DFT results

r2SCAN meta-GGA predicts that Zr3TiTa8N16 (space group Amm2) (no spin) has a mass density of 10.73 g/cm3, a cohesive energy per atom of 7.19 eV atom⁻¹ and a Fermi-level density of states of 0.288 per eV per atom. r2SCAN meta-GGA predicts that Zn5In2S8 (space group I-4m2) has a mass density of 4.17 g/cm3, a signed distance to the hull of all other phases (positive above) of 27 meV/atom and a cohesive energy per atom of 3.25 eV atom⁻¹.